According to PBEsol on HSE06 geometries, Mo on Ga's site in wurtzite GaN (P63mc) (charge +1, spin 1, about C3v symmetry) has a net spin on all the Ga atoms of 0.19 electrons, a net spin on all the Mo atoms of 1.45 electrons and a net spin on all the N atoms of 0.37 electrons.